1. Au2Ga2SeTe3 (space group #42): DFT-PBE E_f -0.03 eV per atom
2. SnGe (space group F-43m), at 3 GPa: DFT-PBE a 6.098 Å, crystal density 5.606 g cm⁻³, average nearest-neighbor distance 2.640 Å, min. Ge–1NN distance 2.640 Å, distance from germanium to the furthest atom in its first coordination sphere 2.640 Å, ΔV/V -5.631 %
3. NaLiC2 (space group #44): B3LYP computed lowest direct bandgap 5.353 eV
4. BST50 (space group #123), +0.75% uniaxial strain parallel to [001]: DFT-PBE volume 12.7 Å3/atom
5. B2 IrAl: DFT-PBE (remark: without LO-TO splitting) ω_max(Γ) 280 cm-1
6. SrTiO2Se (space group #25): SevenNet-0 (machine-learned potential) (remark: without LO-TO splitting) ω_max(Γ) 794 cm-1
7. LaScAl2O6 (space group #121): WC direction-averaged hole mass mh (harmonic mean) 1.018 m0
8. nickel: DFT (LDA) B0 259 GPa; vs lab value: bulk modulus = 190 GPa (fcc)